Calculations on the gas-phase reaction Ir(MeCp)(chd) + NH3 → Ir(NH2)(chd) + MeCpH (chd: 1,3-cyclohexadiene) with transition-state theory on r2SCAN-D4//PBE0-D3(BJ) (remark: not checked against measurements; the saddle lies below the separated products; the barrier from the reactants' complex may be much higher) yield a lg(k′/s⁻¹) at 200 °C and 100 Pa coreactant partial pressure, pseudo-first-order of -12.4, a lg(k′/s⁻¹) at 300 °C and 100 Pa coreactant partial pressure, pseudo-first-order of -9.9 and a lg(k′/s⁻¹) at 400 °C and 100 Pa coreactant partial pressure, pseudo-first-order of -8.1. With transition-state theory on PBE0-D3(BJ)//ωB97M-V, we obtain for the gas-phase reaction Zr(MeCp)2Me(OMe) + NH3 → Zr(MeCp)2Me(NH2) + MeOH (remark: not checked against measurements; the saddle lies below the separated products; the barrier from the reactants' complex may be much higher) a lg(k′/s⁻¹) at 200 °C and 100 Pa coreactant partial pressure, pseudo-first-order of -5.9, a lg(k′/s⁻¹) at 300 °C and 100 Pa coreactant partial pressure, pseudo-first-order of -4.6 and a lg(k′/s⁻¹) at 400 °C and 100 Pa coreactant partial pressure, pseudo-first-order of -3.8. With transition-state theory on PBE0-D3(BJ), we obtain for the gas-phase reaction SiHMe(OEt)2 + H2O → SiHMe(OH)(OEt) + EtOH (remark: not checked against measurements; the barrier from the reactants' complex may be much higher) a lg(k′/s⁻¹) at 200 °C and 100 Pa coreactant partial pressure, pseudo-first-order of -8.0, a lg(k′/s⁻¹) at 300 °C and 100 Pa coreactant partial pressure, pseudo-first-order of -6.4 and a lg(k′/s⁻¹) at 400 °C and 100 Pa coreactant partial pressure, pseudo-first-order of -5.2. With transition-state theory on r2SCAN-D4//ωB97M-V, we obtain for the gas-phase reaction RuCpEt(CO)2 + NH3 → RuEt(NH2)(CO)2 + CpH (remark: not checked against measurements; the saddle lies below the separated products; the barrier from the reactants' complex may be much higher) a lg(k′/s⁻¹) at 200 °C and 100 Pa coreactant partial pressure, pseudo-first-order of -12.8, a lg(k′/s⁻¹) at 300 °C and 100 Pa coreactant partial pressure, pseudo-first-order of -10.2 and a lg(k′/s⁻¹) at 400 °C and 100 Pa coreactant partial pressure, pseudo-first-order of -8.3. Calculations on the gas-phase reaction BCl3 + NH3 → BCl2(NH2) + HCl with transition-state theory on CCSD(T)//PBE0-D3(BJ) (remark: not checked against measurements; the barrier from the reactants' complex may be much higher) yield a lg(k′/s⁻¹) at 200 °C and 100 Pa coreactant partial pressure, pseudo-first-order of 0.0, a lg(k′/s⁻¹) at 300 °C and 100 Pa coreactant partial pressure, pseudo-first-order of 0.5 and a lg(k′/s⁻¹) at 400 °C and 100 Pa coreactant partial pressure, pseudo-first-order of 0.9. Calculations on the gas-phase reaction Ni(Me-amd)2 + H2O → Ni(OH)(Me-amd) + HMe-amd (Me-amd: N,N'-dimethylacetamidinato) with transition-state theory on PBE0-D3(BJ) (remark: not checked against measurements; the saddle lies below the separated products; the products need a change of spin; the barrier from the reactants' complex may be much higher) yield a lg(k′/s⁻¹) at 200 °C and 100 Pa coreactant partial pressure, pseudo-first-order of 0.4, a lg(k′/s⁻¹) at 300 °C and 100 Pa coreactant partial pressure, pseudo-first-order of 0.9 and a lg(k′/s⁻¹) at 400 °C and 100 Pa coreactant partial pressure, pseudo-first-order of 1.2. With transition-state theory on ωB97M(2)//PBE0-D3(BJ), we obtain for the gas-phase reaction Sn(NEt2)4 + NH3 → Sn(NH2)(NEt2)3 + HNEt2 (remark: not checked against measurements; the barrier from the reactants' complex may be much higher) a lg(k′/s⁻¹) at 200 °C and 100 Pa coreactant partial pressure, pseudo-first-order of -3.4, a lg(k′/s⁻¹) at 300 °C and 100 Pa coreactant partial pressure, pseudo-first-order of -2.5 and a lg(k′/s⁻¹) at 400 °C and 100 Pa coreactant partial pressure, pseudo-first-order of -1.8. Calculations on the gas-phase reaction Sb(NMe2)3 + H2O → Sb(NMe2)2(OH) + HNMe2 with transition-state theory on ωB97M(2)//PBE0-D3(BJ) (remark: not checked against measurements; the barrier from the reactants' complex may be much higher) yield a lg(k′/s⁻¹) at 200 °C and 100 Pa coreactant partial pressure, pseudo-first-order of -0.5, a lg(k′/s⁻¹) at 300 °C and 100 Pa coreactant partial pressure, pseudo-first-order of 0.0 and a lg(k′/s⁻¹) at 400 °C and 100 Pa coreactant partial pressure, pseudo-first-order of 0.4.